Simulation summary

[HSE06] La2Se3S in Imm2 (remark: doubtful: it includes the strain energy of another functional's geometry): energy relative to the composition-weighted average of LaSe2 and LaS2 in their Immm forms = 28.33 meV per atom